Crystal & Symmetry & Case & Functional & Remark & Isotropic part of the ⁹³Nb hyperfine tensor [MHz] \\
\hline
monoclinic ZrO2 & P21/c & vacancy-Nb pair (V_O–Nb_Zr), charge +2, spin 1/2, on the O site with 3 Zr at a mean 2.09 Å, about C1 symmetry, nucleus: Nb with 6 O at 1.93 to 2.24 Å, part of the defect and with the most spin & PBEsol on HSE06 geometries & transition-metal guests' couplings missed their lab check; much of the isotropic part may be the PAW potential's error; the PAW potential put a test molecule's isotropic part far off; the orbital term is left out, and may be large & 174 \\
zinc-blende SiGe & F-43m & Nb substitutional on Si (Nb_Si), an ordered alloy, charge 0, spin 1/2, about D2d symmetry, nucleus: Nb with 4 Ge at 2.54 Å, part of the defect and with the most spin & r2SCAN on HSE06 geometries & transition-metal guests' couplings missed their lab check; much of the isotropic part may be the PAW potential's error; the PAW potential put a test molecule's isotropic part far off; the orbital term is left out, and may be large; in a test radical the isotropic part was over 25% off the all-electron value & -12.5 \\
4H-SiC & P63mc & Nb on Si's site, 4H polytype, charge 0, spin 1/2, on the quasi-cubic site of Si, about C1 symmetry, nucleus: Nb with 4 C at 2.02 to 2.12 Å, part of the defect and with the most spin & r2SCAN on HSE06 geometries & transition-metal guests' couplings missed their lab check; not fully relaxed; much of the isotropic part may be the PAW potential's error; the PAW potential put a test molecule's isotropic part far off; the orbital term is left out, and may be large; in a test radical the isotropic part was over 25% off the all-electron value & -160 \\